Within rVV10, a neutral He interstitial in SbSI (space group C2/m) (36-atom cell, from the pure elements) is found to have a ΔEf of 0.34 eV.